PBEsol gives ScAlN2 (C2/m) a mean distance from Al to its 6 nearest neighbours of 2.107 Å.